Simulation summary

- Sc2GeSe in P63/mmc: DFT (PBEsol) (remark: without LO-TO splitting) top optical phonon 294 cm⁻¹
- Cu2InAuSn2 in P-4m2: DFT (LDA) (remark: doubtful: it includes the strain energy of another functional's geometry) energy of mixing from CuInSn and CuAuSn in the P42/mmc structure -10.19 meV/atom
- SrRhNiGa2 in I-4m2: DFT (PBEsol) volume 18.1 Å³ per atom
- WMo2STe5 in Cm: optB86b-vdW volume 24.5 Å³ per atom